Simulation summary

When one Ne atom in amorphous carbon-doped silicon oxide (SiCOH) with a methyl/Si molar ratio of one third (represented by Si30C10O55H30) (site of lowest insertion energy in one supercell, nearest atom of the unperturbed glass 2.41 Å from its center, tightest contact Ne–H 2.53 Å) is calculated with r2SCAN+rVV10 (remark: not checked against measurements; the glass is a bond-switching model), the energy of solution from the gas phase (negative if energetically favourable) is -0.15 eV and the ZPE term in the dissolution energy is 0.01 eV.